## CuAl₂ (copper dialuminide) (space group I4/mcm), Al-rich by 0.2 at.%
r²SCAN + transition-state theory with r²SCAN vibrations results
remark: this method missed its lab check on diffusion in compounds; a lower path may exist
Ea of Cu net-transport diffusivity (not tracer) at 300 °C, ∥ c: 1.26 eV
base-10 logarithm of the net-transport diffusion coefficient of copper along [001], as distinct from its tracer value, in cm²/s at 100 °C: -19.4
base-10 logarithm of the net-transport diffusion coefficient of copper along [001], as distinct from its tracer value, in cm²/s at 300 °C: -13.5
base-10 logarithm of the net-transport diffusion coefficient of copper along [001], as distinct from its tracer value, in cm²/s at 400 °C: -11.9
pre-exponential factor of the net-transport (non-tracer) diffusion coefficient of Cu along the c axis: 0.004 cm²/s
activation volume for net-transport (non-tracer) diffusion of Cu along the c axis: 0.34 atomic volumes

## Cu₂Al₃ (space group P-3m1), stoichiometric composition
r²SCAN + transition-state theory with r²SCAN vibrations results
remark: this method missed its lab check on diffusion in compounds; a lower path may exist
Ea of Cu net-transport diffusivity (not tracer) at 300 °C, ⊥ c: 1.52 eV
log10 D of Cu (D in cm²/s, net transport, not tracer) at 100 °C, perpendicular to the c axis: -21.7
log10 D of Cu (D in cm²/s, net transport, not tracer) at 300 °C, perpendicular to the c axis: -14.6
log10 D of Cu (D in cm²/s, net transport, not tracer) at 400 °C, perpendicular to the c axis: -12.6
in-plane (basal) D0 for net mass transport of Cu, non-tracer: 0.06 cm²/s
activation volume for net-transport (non-tracer) diffusion of Cu in the basal plane: 1.00 atomic volumes

## CuAl (space group C2/m), stoichiometric composition, β = 125°
r²SCAN + transition-state theory with r²SCAN vibrations results
remark: this method missed its lab check on diffusion in compounds; leaves out a mechanism that could be faster; a lower path may exist
Ea of Cu net-transport diffusivity (not tracer) at 300 °C, ∥ c: 1.87 eV
base-10 logarithm of the net-transport diffusion coefficient of copper along [001], as distinct from its tracer value, in cm²/s at 100 °C: -26.5
base-10 logarithm of the net-transport diffusion coefficient of copper along [001], as distinct from its tracer value, in cm²/s at 300 °C: -17.7
base-10 logarithm of the net-transport diffusion coefficient of copper along [001], as distinct from its tracer value, in cm²/s at 400 °C: -15.2
pre-exponential factor of the net-transport (non-tracer) diffusion coefficient of Cu along the c axis: 0.06 cm²/s
activation volume for net-transport (non-tracer) diffusion of Cu along the c axis: 0.60 atomic volumes

## Cu₃Al (space group Pmmn), 0.2 at.% Cu excess, a < b
PBEsol + transition-state theory with r²SCAN vibrations results
remark: the same calculation in r2SCAN missed its lab check on diffusion in compounds; leaves out a mechanism that could be faster; a lower path may exist
Ea of Cu net-transport diffusivity (not tracer) at 300 °C, ∥ c: 2.09 eV
base-10 logarithm of the net-transport diffusion coefficient of copper along [001], as distinct from its tracer value, in cm²/s at 100 °C: -28.9
base-10 logarithm of the net-transport diffusion coefficient of copper along [001], as distinct from its tracer value, in cm²/s at 300 °C: -19.1
base-10 logarithm of the net-transport diffusion coefficient of copper along [001], as distinct from its tracer value, in cm²/s at 400 °C: -16.4